We ran PBEsol on Mg$_{2}$LaSbO$_{6}$ [R$\bar{3}$] and found that its average electron effective mass is 0.44 m_0.
We ran revTPSS on Li2MnV3O8 [R3m] (-1.5% uniaxial strain along [0001], other dimensions held) and found that its average electron effective mass is 1.79 m_0.
We ran PBE on ordered Cd$_{0.25}$Zn$_{0.75}$Se$_{0.125}$S$_{0.625}$Te$_{0.25}$ [Cmm2] and found that its average electron effective mass is 0.11 m_0.
We ran PBEsol on InAl$_{2}$As$_{2}$Sb [Imm2] and found that its average electron effective mass is 0.06 m_0.
When monoclinic ZrO$_{2}$ is calculated with GLLB-SC, the average electron effective mass is 1.59 m_0.
When Sc$_{2}$BiAlO$_{6}$ [R3] is calculated with PBEsol, the average electron effective mass is 0.94 m_0.
We ran PBE on beta-LiAlH$_{4}$ (+1% axial strain in the [001] direction) and found that its average electron effective mass is 0.48 m_0.
When CdHg2Zn5Te8 [Pm] is calculated with LDA, the average electron effective mass is 0.05 m_0.